Simulation summary

r²SCAN gives tetragonal B2N3Ni2Pu3 in I4/mmm a largest site-resolved magnetic moment of 4.31 μ_B, a J_s of 1.40 T, a magnitude of the spin polarisation of the Fermi-level density of states of 48 % and an energy gain of the FM state over the most stable alternative spin configuration of 15 meV per magnetic atom.
r²SCAN+U predicts that orthorhombic KMnO5Y2 in Immm has a largest site-resolved magnetic moment of 3.19 μ_B, a J_s of 0.00 T and an energy gain of the FM state over the most stable alternative spin configuration of -67 meV per magnetic atom.
r²SCAN predicts that Y3BPI in P3m1 (remark: the magnetic order is undecided) has a largest site-resolved magnetic moment of 0.34 μ_B, a J_s of 0.00 T, a magnitude of the spin polarisation of the Fermi-level density of states of 0.0 % and an energy gain of the FM state over the most stable alternative spin configuration of -1 meV per magnetic atom.
r²SCAN gives rhombohedral CoCu2Ni2 in R-3m (remark: the magnetic order is undecided) a largest site-resolved magnetic moment of 2.01 μ_B, a J_s of 0.00 T, a magnitude of the spin polarisation of the Fermi-level density of states of 0.0 % and an energy gain of the FM state over the most stable alternative spin configuration of -2.4 meV per magnetic atom.
r²SCAN predicts that orthorhombic CeNiSn in Pnma (remark: the magnetic order is undecided) has a largest site-resolved magnetic moment of 0.87 μ_B, a J_s of 0.00 T, a magnitude of the spin polarisation of the Fermi-level density of states of 0.0 % and an energy gain of the FM state over the most stable alternative spin configuration of -0.8 meV per magnetic atom.
r²SCAN gives YNi4Cd in F-43m (remark: the magnetic order is undecided) a largest site-resolved magnetic moment of 0.21 μ_B, a J_s of 0.09 T, a magnitude of the spin polarisation of the Fermi-level density of states of 32 % and an energy gain of the FM state over the most stable alternative spin configuration of 2 meV per magnetic atom.
r²SCAN gives cubic PaPd2Sn in Fm-3m a largest site-resolved magnetic moment of 0.60 μ_B, a J_s of 0.11 T, a magnitude of the spin polarisation of the Fermi-level density of states of 12 % and an energy gain of the FM state over the most stable alternative spin configuration of 16 meV per magnetic atom.
r²SCAN predicts that trigonal AlBaPdSr in P3m1 has a largest site-resolved magnetic moment of 0.07 μ_B, a J_s of 0.04 T and a magnitude of the spin polarisation of the Fermi-level density of states of 24 %.
r²SCAN gives Fe5AlSi4 in P212121 a largest site-resolved magnetic moment of 1.56 μ_B, a J_s of 0.67 T, a magnitude of the spin polarisation of the Fermi-level density of states of 69 % and an energy gain of the FM state over the most stable alternative spin configuration of 19 meV per magnetic atom.
r²SCAN predicts that trigonal Ba2PtRh in P-3m1 has a largest site-resolved magnetic moment of 0.47 μ_B, a J_s of 0.00 T, a magnitude of the spin polarisation of the Fermi-level density of states of 0.0 % and an energy gain of the FM state over the most stable alternative spin configuration of -7.9 meV per magnetic atom.
r²SCAN predicts that trigonal GdLiP2Pt2 in P-3m1 has a largest site-resolved magnetic moment of 7.04 μ_B, a J_s of 0.00 T, a magnitude of the spin polarisation of the Fermi-level density of states of 0.0 % and an energy gain of the FM state over the most stable alternative spin configuration of -4 meV per magnetic atom.
r²SCAN predicts that Ba4La2NiO8 in I4/mmm has a largest site-resolved magnetic moment of 1.50 μ_B, a J_s of 0.00 T and an energy gain of the FM state over the most stable alternative spin configuration of -159 meV per magnetic atom.
r²SCAN predicts that Gd3Sc3OsPd2 in P-62m has a largest site-resolved magnetic moment of 7.23 μ_B, a J_s of 1.34 T, a magnitude of the spin polarisation of the Fermi-level density of states of 28 % and an energy gain of the FM state over the most stable alternative spin configuration of 56 meV per magnetic atom.
vdW-DF-cx gives trigonal Ba2I2Ir in P-3m1 (remark: the magnetic order is undecided) a largest site-resolved magnetic moment of 0.98 μ_B, a J_s of 0.06 T, a magnitude of the spin polarisation of the Fermi-level density of states of 100 % and an energy gain of the FM state over the most stable alternative spin configuration of 0.0 meV per magnetic atom.
r²SCAN predicts that tetragonal Bi2Co3SnZr3 in I-4m2 has a largest site-resolved magnetic moment of 0.72 μ_B, a J_s of 0.00 T, a magnitude of the spin polarisation of the Fermi-level density of states of 0.0 % and an energy gain of the FM state over the most stable alternative spin configuration of -11 meV per magnetic atom.
r²SCAN predicts that orthorhombic B2LaTc2 in Fddd has a largest site-resolved magnetic moment of 0.44 μ_B, a J_s of 0.19 T, a magnitude of the spin polarisation of the Fermi-level density of states of 0.0 % and an energy gain of the FM state over the most stable alternative spin configuration of 17 meV per magnetic atom.